| Compound | Space group | Method | Result |
|---|---|---|---|
| LiNaTe | P4/nmm | r²SCAN+rVV10 | ρ 3.55 g/cm³; atomization energy per atom 2.91 eV atom⁻¹ |
| Y$_{3}$B$_{2}$ | P$\bar{6}$m2 | r²SCAN | ρ 4.78 g/cm³; signed distance to the hull of all other phases (positive above) 59 meV atom⁻¹; atomization energy per atom 5.27 eV atom⁻¹; density of states at the Fermi energy 0.59 per eV per atom |
| AlCaNaH$_{6}$ | F$\bar{4}$3m | r²SCAN | ρ 1.75 g/cm³; atomization energy per atom 2.65 eV atom⁻¹ |
| Ag$_{4}$SrSb$_{2}$ | R$\bar{3}$m | r²SCAN | ρ 7.69 g/cm³; density of states at the Fermi energy 0.12 per eV per atom |
| HfK$_{4}$O$_{4}$ | C2/c | r²SCAN | ρ 3.76 g/cm³; signed distance to the hull of all other phases (positive above) 24 meV atom⁻¹; atomization energy per atom 4.60 eV atom⁻¹ |
| SnTi | P6/mmm | r²SCAN | ρ 6.10 g/cm³; atomization energy per atom 4.27 eV atom⁻¹; density of states at the Fermi energy 0.43 per eV per atom |
| tetragonal Rb2TeI6 | P4/mnc | r²SCAN+rVV10 | ρ 4.59 g/cm³; signed distance to the hull of all other phases (positive above) -54 meV atom⁻¹; atomization energy per atom 2.32 eV atom⁻¹ |
| ZrRuSi | P-62m | r²SCAN | ρ 7.68 g/cm³; atomization energy per atom 6.54 eV atom⁻¹; density of states at the Fermi energy 0.425 per eV per atom |
| CePdCdIn | F-43m | PBE | ρ 8.73 g/cm³; signed distance to the hull of all other phases (positive above) 102 meV atom⁻¹; atomization energy per atom 3.24 eV atom⁻¹; density of states at the Fermi energy 1.57 per eV per atom |
| AlScBr$_{6}$ | R3 | r²SCAN+rVV10 | ρ 4.02 g/cm³; signed distance to the hull of all other phases (positive above) 10 meV atom⁻¹; atomization energy per atom 3.70 eV atom⁻¹ |
| AlInSe$_{3}$ | Cmc2$_{1}$ | r²SCAN+rVV10 | ρ 4.90 g/cm³; signed distance to the hull of all other phases (positive above) 9 meV atom⁻¹; atomization energy per atom 3.74 eV atom⁻¹ |
| MnLiS$_{2}$ | P4/mmm | r²SCAN | ρ 3.35 g/cm³; signed distance to the hull of all other phases (positive above) 116 meV atom⁻¹; atomization energy per atom 3.73 eV atom⁻¹; density of states at the Fermi energy 0.32 per eV per atom |
| cubic Laves phase Zn$_{2}$Hf | - | PBE | ρ 10.35 g/cm³; signed distance to the hull of all other phases (positive above) 15 meV atom⁻¹; atomization energy per atom 3.09 eV atom⁻¹; density of states at the Fermi energy 0.77 per eV per atom |
| CsSnCO$_{3}$F | P$\bar{6}$m2 | r²SCAN | ρ 4.47 g/cm³; signed distance to the hull of all other phases (positive above) 145 meV atom⁻¹; atomization energy per atom 4.80 eV atom⁻¹ |
| TiPt5Si | P4/mmm | PBEsol | ρ 16.62 g/cm³; density of states at the Fermi energy 0.20 per eV per atom |
| Hg$_{4}$LaCa | P6/mmm | PBEsol | ρ 10.86 g/cm³; density of states at the Fermi energy 0.58 per eV per atom |